We ran PBEsol on HSE06 bands + SOC on AlBP2 (#115) (-0.5% axial strain in the [110] direction) and found that its isotropic average of the electron mobility at room temperature is 376.8 cm²/(V s), its electron mobility along the stress direction at room temperature is 263.9 cm²/(V s), its average electron mobility perpendicular to the stress at room temperature is 433.3 cm²/(V s), its 300 K hole mobility μ_p, avg. over crystal directions is 502.5 cm²/(V s) and its hole mobility parallel to the applied stress at room temperature is 500.4 cm²/(V s).
We ran PBEsol+DMFT on PdCl4 (#109) and found that its largest long-lived d-shell local moment in the paramagnetic state is 0.023 Bohr magnetons and its max. instantaneous d moment is 1.063 Bohr magnetons.
When Nb3TaCN3 (#156) is calculated with SevenNet-0 (machine-learned potential), the elastic constant C44 is 14.07 GPa, the Hill-averaged Poisson ratio is 0.444, the aggregate compressional wave velocity V_P is 5.694 km s⁻¹, the polycrystalline transverse sound velocity is 1.814 km s⁻¹ and the Debye characteristic temperature from elastic data is 257.3 K.
When Sn3CdTeSSe2 (#38) is calculated with DFT (PBEsol), the V/N is 26 Å3/atom.
We ran MACE-MPA-0 (machine-learned potential) on NiAs-type CrS (using the NbS cell parameters) (remark: without LO-TO splitting) and found that its highest optical phonon frequency at Γ is 207 cm⁻¹.
We ran hybrid DFT (HSE06) on ordered Cd0.4Zn0.6S0.2Se0.8 (#160) ((11-20) in-plane biaxial strain of -3%) (remark: without LO-TO splitting) and found that its highest optical phonon frequency at Γ is 330 cm⁻¹.
We ran DFT (PBEsol) on Lu3FeSb (Pm-3m) and found that its bulk elastic modulus is 64 GPa.
When LuLaO3 (#187) is calculated with PET-OMat-S+D3(BJ) (machine-learned potential), the lowest ω_opt(Γ) (< 0 if imaginary) is 74.51 cm⁻¹, the κ_l,avg (300 K) is 9.379 W/(m·K), the κ_L (⊥ c, 300 K) is 7.774 W/(m·K), the c-axis phonon thermal conductivity κ_ph at room temperature is 12.59 W/(m·K) and the κ_l,avg (300 K, no isotope scattering) is 9.383 W/(m·K).
We ran HISS on Zr2Hf (#191) and found that its lowest ω_opt(Γ) (< 0 if imaginary) is 99.31 cm⁻¹.
We ran rev-vdW-DF2 on In2PdNi (P4/mmm) and found that its DOS within ~0.2 eV of E_F is 0.414 states/eV per atom and its avg. Fermi velocity v_F is 7.744 10⁵ m/s.
When ZrHf3CN3 (#221) is calculated with PET-OMAD-S (machine-learned potential) (remark: without LO-TO splitting), the highest optical phonon frequency at Γ is 573 cm⁻¹.
We ran DFT (PBEsol) on Sc2S3 (#12) (-1.5% axial strain in the [010] direction) (remark: without LO-TO splitting) and found that its highest optical phonon frequency at Γ is 374 cm⁻¹.
When ordered AlSb0.75As0.25 (#166) is calculated with SOGGA, the DOS within ~0.2 eV of E_F is 0.401 states/eV per atom.
We ran hybrid DFT (HSE06) on SnInI2Br (#8) and found that its theoretical lowest direct bandgap is 1.909 eV.
We ran PET-OMat-S+D3(BJ) (machine-learned potential) on BiAs3S2Te4 (#160) and found that its formation enthalpy is -0.1 eV per atom.
We ran r2SCAN+rVV10 on Pt2PdTe3Se3 (#146) and found that its density ρ is 9.198 g/cm³, its mean NN distance is 2.604 angstrom, its unit-cell edge length a is 6.765 angstrom, its lattice constant c is 15.25 angstrom and its average distance between Pt and its 3 nearest neighbours is 2.581 angstrom.
We ran HSE12s+SOC on AgPtW6 (#200) (using the Nb6PtAg cell parameters) and found that its DOS within ~0.2 eV of E_F is 0.814 states/eV per atom.
When ordered AgIn0.5Ga0.5S2 (#82) is calculated with MACE-MPA-0 (machine-learned potential), the lowest ω_opt(Γ) (< 0 if imaginary) is 40.65 cm⁻¹.
We ran mTASK on V3Zr3C5N (#123) and found that its DOS within ~0.4 eV of E_F is 0.401 states/eV per atom and its largest atomic spin magnetic moment is 1.845 Bohr magnetons.
When 2H-Ag ((11-20) in-plane biaxial strain of -1%) is calculated with PET-OMat-S (machine-learned potential), the strain energy E_s is 1.144 meV/atom and the mean in-plane stress σ_∥ (positive = tensile) is -1.018 GPa.
When PbBi2SnO6 (R3) is calculated with HLE17 (remark: doubtful), the directional harmonic mean hole mass ⟨1/m_h*⟩⁻¹ is 1.697 m_0.
We ran DFT (r2SCAN) on CdSrO2 (#62) (using the SrZnO2 cell parameters) (remark: without LO-TO splitting) and found that its highest optical phonon frequency at Γ is 611 cm⁻¹.
We ran rVV10 on Mo2OF8 (#12) (remark: doubtful: the cells may be in different spin or electronic states, so their differences needn't come from the stated change) and found that its formation enthalpy is -2.5 eV per atom.
When B2 GaCo (+2% axial strain in the [001] direction) is calculated with DFT (r2SCAN), the lowest ω_opt(Γ) (< 0 if imaginary) is 241.6 cm⁻¹.
We ran DFT (r2SCAN) on ordered Mg0.5Zn0.25Cd0.25Se (#8) ((010) in-plane biaxial strain of +2%) and found that its static dielectric constant κ is 8.
When ordered Zr0.5Ti0.5PtSi (#115) ((001) in-plane biaxial strain of -1.5%) is calculated with DFT (r2SCAN), the lowest ω_opt(Γ) (< 0 if imaginary) is 106.0 cm⁻¹.
We ran BEEF-vdW on CdNa3F6 (#146) and found that its formation enthalpy is -2.4 eV per atom.
We ran PET-OMAD-S (machine-learned potential) on ZnLi2AsS4 (#121) (remark: doubtful: the cell is unstable against strain in DFT) and found that its bulk elastic modulus is 44 GPa.
We ran DFT (PBEsol) on Sn3CoY2 (#8) and found that its aggregate compressional wave velocity V_P is 4.213 km s⁻¹, its polycrystalline transverse sound velocity is 2.217 km s⁻¹ and its Debye characteristic temperature from elastic data is 261.6 K.
When ordered GeS0.5Te0.5Se (#8) (using the Si2STeSe2 cell parameters) is calculated with r2SCAN+D3(BJ) (remark: without LO-TO splitting), the highest optical phonon frequency at Γ is 412 cm⁻¹.
When Zr3LaN4 (#221) is calculated with DFT (PBEsol), the DOS within ~0.2 eV of E_F is 0.337 states/eV per atom, the modulus of rigidity (Hill average) is 132.6 GPa, the VRH Young's modulus is 331.6 GPa, the elastic constant C11 is 449.0 GPa, the elastic constant C12 is 107.1 GPa and the elastic constant C44 is 111.8 GPa.
We ran DFT (r2SCAN) on Ag4NaBr5 (#139) ((001) in-plane biaxial strain of +0.8%) (remark: without LO-TO splitting) and found that its highest optical phonon frequency at Γ is 165 cm⁻¹.